Computed values

AgCr₂O₈Sc (space group I4̄m2), (100) surface, top layer O, then O and AgScCr₂O₄; DFT-r2SCAN; isotropic surface stress f (tensile positive) 0.3 N/m
AgCu₂PS₄ (space group I4̄2m), vacant sulfur site; DFT-HSE06; (0/2-) CTL above the VBM 2.02 eV; (0/2-) CTL below the CBM 0.51 eV
4H-silicon carbide (space group P6₃mc), hydrogen interstitial defect; DFT-HSE06 (remark: shallow levels aren't counted); highest charge state in which the defect is stable 1 e; lowest stable charge state q_min -1 e
BiV0.75As0.25O4 (space group I41/a), random alloy; DFT-HSE06; theoretical E_g 3.51 eV